rhombohedral Ag3AsSe3 in R3c, no. 161 by PBEsol => directionally averaged hole effective mass (harmonic mean) 0.345 m_0
monoclinic YInAl2N4 in C2/m, no. 12 by PET-OMat-S (machine-learned potential) => heat of formation -0.9 eV atom⁻¹
cubic Na2LiCoH6 in Fm-3m, no. 225 by LDA => G_VRH 39.82 GPa, Young's modulus (Voigt–Reuss–Hill average) 93.99 GPa, elastic stiffness constant C11 94.56 GPa, elastic stiffness constant C12 26.19 GPa, elastic stiffness constant C44 44.09 GPa
monoclinic Cd3SbI3 in Pm, no. 6 by PET-OMat-S (machine-learned potential) => G_VRH 5.44 GPa, Young's modulus (Voigt–Reuss–Hill average) 14.07 GPa, Poisson's ratio νH in the Hill approximation 0.294, longitudinal acoustic velocity (polycrystalline average) 2.024 km/s, speed of sound (shear waves, polycrystal) 1.093 km/s, elastic Debye temperature θD 103.1 K
cubic Ag7Ge in Fm-3m, no. 225, biaxially strained by +1% in the (001) plane by SOGGA => DOS within ~0.2 eV of EF 0.274 states/eV per atom, strain energy per atom 0.670 meV atom⁻¹, mean in-plane stress σ∥ (positive = tensile) 0.778 GPa
trigonal AlGa2N2P in P3m1, no. 156 by MACE-MPA-0 (machine-learned potential) => heat of formation -0.6 eV atom⁻¹
A15 Mo3Al in Pm-3n, +2.25% biaxial strain in the (111) plane, other dimensions held by PBEsol (remark: doubtful: the average over energy may be far from the value at the Fermi level itself, and can even change the other way) => DOS within ~0.2 eV of EF 0.484 states/eV per atom
cubic Cr4SnS8 in F-43m, no. 216, tetrahedral spin order by HSE06 => total magnetic moment per atom 0.0 μ_B/atom
In2Ge2O7 in Fd-3m, +1.5% biaxial strain in the (111) plane, other dimensions held by PBEsol => strain energy per atom 6.178 meV atom⁻¹, mean in-plane stress σ∥ (positive = tensile) 6.470 GPa
tetragonal calcium peroxide (CaO2) in I4/mmm, no. 139 by AM05 => calculated band gap 2.8 eV
cubic MnNi7 in Fm-3m, no. 225 by PBEsol+DMFT => highest long-lived on-site d-electron moment in the paramagnetic (PM) phase 3.530 Bohr magnetons, largest instantaneous d-shell magnetic moment 3.688 Bohr magnetons
tetragonal Sc3MnPd4 in P4/mmm, no. 123 by r2SCAN => average volume per atom 18 Å³ per atom
gamma-tungsten trioxide by r2SCAN (remark: doubtful) => directionally averaged hole effective mass (harmonic mean) 1.874 m_0
hexagonal arsenic monosulfide (AsS) in P6_3/mmc, no. 194 by SCAN+rVV10 => calculated band gap 0.0 eV; vs measured: AsS (α-realgar, P21/c): band gap = 2.4 eV
hexagonal BaHSI in P6_3mc, no. 186 by MS-B86bl (remark: doubtful) => directionally averaged hole effective mass (harmonic mean) 1.775 m_0
monoclinic CsTiSe2 in C2/c, no. 15, biaxially strained by -2% in the (100) plane by HSE06 => unit-cell edge length a 8.050 Å, unit cell dimension b 12.78 Å, unit cell dimension c 5.964 Å, mass density 3.944 g/cm3, average nearest-neighbor distance ⟨dNN⟩ 2.778 Å, distance from cesium to the closest atom in its first coordination shell 3.773 Å